Computed values

Within optB86b-vdW, LiOH (lithium hydroxide) in P4/nmm, no. 129 is found to have a mass per unit volume of 1.49 g/cm^3 and a formation energy ΔEcp relative to the most competing phases of -63 meV atom⁻¹. Measurements on LiOH (P4/nmm) find a density of 1.46 g/cm³. Li2Ag2IrO4 in P42/m was studied in DFT-r2SCAN, where its mass per unit volume equals 7.31 g/cm^3, its formation energy ΔEcp relative to the most competing phases equals 214 meV atom⁻¹ and its atomisation energy per atom equals 3.95 eV/atom.